Computed values

orthorhombic Ni$_3$Al (trinickel aluminide) [Pmmn], (001) face, 8.6 Å film by HSE06 (remark: doubtful: it includes the strain energy of another functional's geometry) -> surface energy 2.0 J/m²
tetragonal Ni$_4$Rh$_3$ [I4/mmm], (101) face, 7.8 Å film by r2SCAN -> electron work function 4.4 eV
tetragonal Cd$_2$OTe [I-42d], (110) face, 4.1 Å film by TM -> E$_{vac}$ − E$_{CBM}$ 3.7 eV
rhombohedral Zn$_2$Cd$_2$S$_3$Se [R3m] by r2SCAN -> orientationally averaged effective hole mass (harmonic average) 0.370 m₀